With DFT (r2SCAN), we obtain for CuAlTi2O6 (space group R3) a formation energy from the elements of -2.82 eV atom⁻¹. With rVV10, we obtain for barium tin oxide (BaSnO2) (space group #36) a formation energy from the elements of -2.11 eV atom⁻¹. With LAK, we obtain for strontium bismuth niobium oxide (Sr2BiNbO6) (space group #123) (remark: doubtful: it includes the strain energy of another functional's geometry) a formation energy from the elements of -2.52 eV atom⁻¹. With PBE+D3, we obtain for NaLaPI (space group #123) a formation energy from the elements of -1.38 eV atom⁻¹. With DFT (PBEsol), we obtain for Co3Au3Sn2 intermetallic (space group #187) a formation energy from the elements of 0.17 eV atom⁻¹. Calculations on Y4ZnAs4O (space group #215) with SevenNet-0 (machine-learned potential) yield a formation energy from the elements of -1.50 eV atom⁻¹. Calculations on Pd8PI (space group #81) with DFT (PBE) yield a formation energy from the elements of -0.17 eV atom⁻¹. Calculations on ordered RuGe0.5Si0.5 (space group #225) with DFT (PBE) yield a formation energy from the elements of -0.40 eV atom⁻¹. With PET-MAD-S 1.6 (machine-learned potential), we obtain for SnBe4SSe4 (space group #44) a formation energy from the elements of -0.73 eV atom⁻¹. Calculations on Y2AlP3 (space group P-6m2) with PET-OMAD-S (machine-learned potential) yield a formation energy from the elements of -1.03 eV atom⁻¹. With revPBE, we obtain for lithium titanium tungsten oxide (Li2TiWO6) (space group #83) a formation energy from the elements of -2.39 eV atom⁻¹. Calculations on vanadium tungsten molybdenum telluride (V2WMoTe8) (space group #187) with DFT (PBE) (remark: doubtful: it includes the strain energy of another functional's geometry) yield a formation energy from the elements of -0.21 eV atom⁻¹. Calculations on MnIrSi (space group Pnma) with MACE-MPA-0 (machine-learned potential) yield a formation energy from the elements of -0.56 eV atom⁻¹. Calculations on TiAl3N4 (space group P-43m) with PET-MAD-S 1.6 (machine-learned potential) yield a formation energy from the elements of -1.52 eV atom⁻¹. Calculations on BaTiCO (space group #156) with DFT (PBEsol) yield a formation energy from the elements of -1.11 eV atom⁻¹. Calculations on BaFe2B2O6 (space group #140) with PBE+U yield a formation energy from the elements of -2.49 eV atom⁻¹. With DFT-LDA, we obtain for CaMg14W intermetallic (space group #187) a formation energy from the elements of 0.17 eV atom⁻¹. With optB88-vdW, we obtain for NbPt2Te6 (space group C2/m) (remark: doubtful: it includes the strain energy of another functional's geometry) a formation energy from the elements of -0.21 eV atom⁻¹. With DFT-LDA, we obtain for tungsten tantalum silicide (WTaSi) (space group #63) a formation energy from the elements of 0.04 eV atom⁻¹. With r2SCAN+rVV10, we obtain for ordered Ta0.75Nb0.25Co2 (space group #160) (remark: doubtful: it includes the strain energy of another functional's geometry) a formation energy from the elements of -0.11 eV atom⁻¹. Calculations on Zn2GeGa5 (space group #156) with PET-MAD-S 1.6 (machine-learned potential) yield a formation energy from the elements of 0.09 eV atom⁻¹. With WC, we obtain for HgMgS2 (space group P63mc) a formation energy from the elements of -0.81 eV atom⁻¹. Calculations on Ti2MnIr intermetallic (space group #123) with DFT-LDA yield a formation energy from the elements of -0.73 eV atom⁻¹. With DFT (PBE), we obtain for TbCoGe (space group Pnma) a formation energy from the elements of -0.65 eV atom⁻¹.